DFT results

* the gas-phase dissociative electron attachment e⁻ + PPhCl2 → PPhCl⁻ + Cl: PBE0-D3(BJ)//ωB97X-D3(BJ) (remark: not checked against measurements) thermodynamic threshold energy at 0 K 1.65 eV
* PH3 adsorbed on amorphous Si3N4 (NH2: 4.3 nm⁻², NH: 4.3 nm⁻²), coverage 0.86 × 10¹⁴ cm⁻², molecular state: HSE06-D3//r2SCAN+rVV10 (remark: not checked against measurements; one small patch, and a learned potential made the glass; the surface is metastable, as it has a lower form) E_slab+ads − E_slab − E_ads,free -0.43 eV
* aqueous oxidation of the Si-H bond of SiH(SiH3)2-H (a cluster model of silicon) by H2O2 with HCl, 3 extra explicit H2O, preassociated etchant at 1 mol/L, concerted oxidation: ωB97M-V/SMD//B3LYP-D4 (remark: this method missed its lab check; probably too high, as this functional overestimates saddles with a long O-O bond) Gibbs energy of the transition state relative to the separated reactants (Si-O forms, H-O forms, Si-H breaks, O-O breaks and H transfer, 25 °C) 140.3 kJ/mol
* a-InGaZnO4 at a low density of 5.24 g/cm³, O atom (bonded to 1 In and 3 Zn; to 3 Zn without the defect; 3.25 Å from the defect) at interstitial H (charge -1; as a hydroxyl; nearest metals Zn at 2.5 Å, Ga at 2.5 Å, In at 2.6 Å, In at 2.7 Å and Zn at 3.0 Å): DFT (r2SCAN) (remark: such values missed their lab check; a learned potential made the glass; metals trap two of the electrons, and in HSE06 such forms are almost never as stable as charge +1; includes a lasting rearrangement of the glass) ¹⁷O quadrupole coupling C_Q (eQV_zz/h) 2.75 MHz, EFG asymmetry parameter η 0.38